DFT results

atomic I adsorbed on Ir(111) precovered with 11.6 F per nm², 1.03 nm² cell | RPBE//rev-vdW-DF2 (remark: the same calculation in rev-vdW-DF2 missed its lab check on clean surfaces) | adsorption energy (negative if bound): -2.73 eV | change in adsorption energy from the clean surface (positive if weaker): -0.36 eV
WF₆ adsorption on AlN(10-10) bearing Al–NH₂ and N–H terminations, one per top atom, non-dissociative adsorption, θ = 1.08 nm⁻² | rev-vdW-DF2//r²SCAN+rVV10 (remark: not checked against measurements; at best metastable, as a reacted form is lower in r2SCAN+rVV10; a bond of the surface opens) | adsorption energy (negative if bound): -1.02 eV
Zr(NMe2)4 adsorbed on fluorinated anatase TiO2(101), with 5.2 terminal F and 5.2 bridging F per nm², non-dissociative adsorption, θ = 0.86 nm⁻² | r²SCAN+rVV10 (remark: not checked against measurements; the gap nearly closes, so it's sensitive to the cell and method; at best metastable, as a reacted form is lower in r2SCAN+rVV10) | adsorption energy (negative if bound): -2.05 eV
Ni(iPr-amd)2 adsorbed on Al-terminated Ni2Al3(10-11), iPr-amd: N,N'-diisopropylacetamidinate | optB88-vdW//rev-vdW-DF2 (remark: the same calculation in rev-vdW-DF2 missed its lab check; some starts fell apart, so it may be short-lived) | adsorption energy (negative if bound): -5.40 eV | formation energy (against Ni(s), CH4(g), NH3(g) and H2(g)): 9.28 eV
O3 adsorbed on Rh(111) precovered with 1.9 (Cp) per nm², 1.57 nm² cell | optB88-vdW//rev-vdW-DF2 (remark: the same calculation in rev-vdW-DF2 missed its lab check on clean surfaces; includes a transfer of charge that depends on the cell, and is probably overstated; an adsorbed state may be short-lived; only a state on top of the layer, and a chemisorbed one may have been missed; it may split as it lands) | adsorption energy (negative if bound): -1.03 eV
Zr(NEtMe)4 adsorbed on β-Si3N4(0001) with 6.0 OH and 6.0 NH per nm², non-dissociative adsorption, θ = 0.67 nm⁻² | ωB97M-V//r²SCAN+rVV10 (remark: not checked against measurements; the surface is metastable, as it has a lower form; at best metastable, as a reacted form is lower in r2SCAN+rVV10) | adsorption energy (negative if bound): -0.99 eV
H2 adsorbed on Ni-terminated δ-Ni2Si(100) (axes b < a < c) precovered with 11.5 H per nm², 1.05 nm² cell | rev-vdW-DF2 (remark: this method missed its lab check on clean surfaces) | adsorption energy (negative if bound): -0.27 eV | change in adsorption energy from the clean surface (positive if weaker): 0.31 eV
adsorption structure of N₂H₄ on bare, non-hydroxylated m-HfO₂(001), non-dissociative adsorption, θ = 0.95 nm⁻² | r²SCAN+rVV10 (remark: the surface is metastable, as it has a lower form) | adsorption energy (negative if bound): -2.13 eV
Ni(iPr-amd)2 adsorbed on Al/Ni-terminated NiAl(110) precovered with 21.9 Ni per nm², 1.64 nm² cell, iPr-amd: N,N'-diisopropylacetamidinate | rev-vdW-DF2 (remark: this method missed its lab check on clean surfaces) | adsorption energy (negative if bound): -4.58 eV
Ti(OiPr)4 adsorbed on hydroxylated bixbyite In2O3(111), with 3.4 bridging OH per nm², non-dissociative adsorption, θ = 0.56 nm⁻² | rev-vdW-DF2//r²SCAN+rVV10 (remark: not checked against measurements) | adsorption energy (negative if bound): -1.81 eV
dicobalt hexacarbonyl tert-butylacetylene adsorbed on hydroxylated β-Ga2O3(010), with 5.8 terminal OH and 5.8 bridging OH per nm², non-dissociative adsorption, θ = 0.73 nm⁻² | HSE06-D3//r²SCAN+rVV10 (remark: not checked against measurements) | adsorption energy (negative if bound): -0.92 eV
atomic Cl on the (110) facet of RuSi in the CsCl structure, Ru/Si-terminated, precovered with 12.3 O per square nanometre, cell cross-section 0.97 nm^2 | optB88-vdW//rev-vdW-DF2 (remark: the same calculation in rev-vdW-DF2 missed its lab check on clean surfaces; the surface itself rearranges; the layer rearranges into a higher form than its reference, and a lower one may exist; an adsorbed state may be short-lived; the layer has a lower arrangement that the search missed; the search may have missed a lower arrangement of the layer; may include a further rebuilding of the surface) | adsorption energy (negative if bound): -3.22 eV
RuO4 adsorbed on Ru(0001) precovered with 5.9 CO per nm², 1.02 nm² cell | rev-vdW-DF2 (remark: this method missed its lab check on clean surfaces; an adsorbed state may be short-lived; it may split as it lands) | adsorption energy (negative if bound): -4.06 eV
AlCl₃ adsorbed on the Al/Sc-terminated (111) surface of Al₃Sc at an acetylacetonate precoverage of 2.5 nm⁻², 2.03 nm² cell, acac: acetylacetonate | rev-vdW-DF2 (remark: this method missed its lab check on clean surfaces; the layer rearranges into a higher form than its reference, and a lower one may exist) | adsorption energy (negative if bound): -1.91 eV
HNMe2 adsorbed on bare tetragonal W2N(001), of the β-Mo2N type, non-dissociative adsorption, θ = 0.68 nm⁻² | vdW-DF2 (remark: the same calculation in r2SCAN+rVV10 missed its lab check; the surface is metastable, as it has a lower form) | adsorption energy (negative if bound): -1.43 eV
CoCp2 adsorbed on GaN(0001), with NH2 on three in four of the top Ga atoms and NH3 on the rest, non-dissociative adsorption, θ = 0.95 nm⁻² | RPBE-D3//r²SCAN+rVV10 (remark: not checked against measurements; the slab has an unscreened polarization field) | adsorption energy (negative if bound): -0.42 eV
EtOH adsorbed on bare tetragonal SrTiO3(001), TiO2-ended, non-dissociative adsorption, θ = 0.83 nm⁻² | rev-vdW-DF2//r²SCAN+rVV10 (remark: the real surface's reconstruction is left out) | adsorption energy (negative if bound): -1.07 eV
NO adsorbed at a hydroxylated wurtzite ZnO(0001) surface bearing 5.6 OH in bridging sites per nm², non-dissociative adsorption, θ = 0.92 nm⁻² | r²SCAN+rVV10 (remark: not checked against measurements; a self-trapped state could be lower; the gap nearly closes, so it's sensitive to the cell and method; the slab has an unscreened polarization field; a bond of the surface opens) | adsorption energy (negative if bound): -0.42 eV
Ti(N(CH3)2)2Cl2 adsorbed on Al-terminated γ-TiAl(110) precovered with 17.5 Al per nm², cell cross-section 1.37 nm^2 | r²SCAN+rVV10//rev-vdW-DF2 (remark: the same calculation in rev-vdW-DF2 missed its lab check on clean surfaces; the energy of spin polarization is rev-vdW-DF2's; the slab's lower magnetic state isn't used) | adsorption energy (negative if bound): -1.87 eV | change in adsorption energy from the clean surface (positive if weaker): 0.64 eV
EtSH adsorbed on GaAs(100)-(2×2), ending in As dimers with one H each, non-dissociative adsorption, θ = 0.78 nm⁻² | RPBE-D3//r²SCAN+rVV10 (remark: not checked against measurements) | adsorption energy (negative if bound): -0.42 eV
SiCl3OC(CH3)(CHC(CH3)(O)) adsorbed on Ni/Si-terminated NiSi(010) (axes b < a < c) | r²SCAN+rVV10//rev-vdW-DF2 (remark: the same calculation in rev-vdW-DF2 missed its lab check; a lower, chelated state may have been missed) | adsorption energy (negative if bound): -2.86 eV | formation energy (against CH4(g), H2O(g), SiH4(g), HCl(g) and H2(g)): 0.17 eV
SiH3(NMe2) adsorbed on Co(0001), with a full layer of H in fcc hollows, non-dissociative adsorption, θ = 1.19 nm⁻² | r²SCAN+rVV10 (remark: not checked against measurements) | adsorption energy (negative if bound): -0.54 eV
Al(C₂H₅)₃ on Al/Rh-terminated RhAl(110) with 9.9 preadsorbed F atoms/nm², cell cross-section 1.01 nm^2 | RPBE//rev-vdW-DF2 (remark: the same calculation in rev-vdW-DF2 missed its lab check on clean surfaces; the surface itself rearranges; the layer rearranges into a lower form than its reference; it may split as it lands; the layer has a lower arrangement that the search missed; the search may have missed a lower arrangement of the layer; may include a further rebuilding of the surface) | adsorption energy (negative if bound): -0.39 eV
Si₃H₈(ads) on NbSi₂(10-12) (Si-term., 7.8 CH₃/nm² preadsorbed), cell cross-section 1.53 nm^2 | optB88-vdW//rev-vdW-DF2 (remark: the same calculation in rev-vdW-DF2 missed its lab check on clean surfaces; the surface itself rearranges; it may split as it lands; may include a further rebuilding of the surface) | adsorption energy (negative if bound): -0.57 eV
Mo(PF3)6 adsorbed on Si-terminated tetragonal MoSi2(112) precovered with 19.4 Mo per nm², 1.65 nm² cell | rev-vdW-DF2 (remark: this method missed its lab check on clean surfaces) | adsorption energy (negative if bound): -0.76 eV
CH₃ adsorbed on the Si-terminated (111) face of C54-type TiSi₂ after preadsorption of 5.9 I atoms per nm², cell cross-section 1.36 nm^2 | RPBE//rev-vdW-DF2 (remark: the same calculation in rev-vdW-DF2 missed its lab check on clean surfaces; the layer has a lower arrangement that the search missed) | adsorption energy (negative if bound): -1.36 eV | change in adsorption energy from the clean surface (positive if weaker): 0.36 eV
Si(OEt)4 adsorbed on α-cristobalite SiO2(101) with 4.9 F per nm², coverage 0.61 per nm², intact | rev-vdW-DF2//r²SCAN+rVV10 (remark: not checked against measurements) | adsorption energy (negative if bound): -0.57 eV
adsorbed OH on clean GaP(110), non-dissociative adsorption, θ = 0.80 nm⁻² | RPBE-D3//r²SCAN+rVV10 (remark: the same calculation in r2SCAN+rVV10 missed its lab check) | adsorption energy (negative if bound): -2.34 eV
adsorbed BF₃ on clean InP(110), non-dissociative adsorption, θ = 0.68 nm⁻² | HSE06-D3//r²SCAN+rVV10 (remark: the same calculation in r2SCAN+rVV10 missed its lab check) | adsorption energy (negative if bound): -0.76 eV
atomic iodine adsorbed on the Si-terminated (110) surface of Mo₃Si with 8.9 preadsorbed chlorine atoms per nm², cell cross-section 1.35 nm^2 | r²SCAN+rVV10//rev-vdW-DF2 (remark: the same calculation in rev-vdW-DF2 missed its lab check on clean surfaces; the layer rearranges into a higher form than its reference, and a lower one may exist) | adsorption energy (negative if bound): -1.15 eV | change in adsorption energy from the clean surface (positive if weaker): 1.40 eV
C₂H₄ on a suspended single layer of WSe₂, non-dissociative adsorption, θ = 0.66 nm⁻² | rev-vdW-DF2//r²SCAN+rVV10 (remark: not checked against measurements) | adsorption energy (negative if bound): -0.18 eV
ZrCl₄ on an initially clean, non-crystalline Al₂O₃ surface, non-dissociative adsorption, θ = 0.90 nm⁻² | RPBE-D3//r²SCAN+rVV10 (remark: not checked against measurements; one small patch, and a learned potential made the glass; at best metastable, as a reacted form is lower in r2SCAN+rVV10) | adsorption energy (negative if bound): -2.48 eV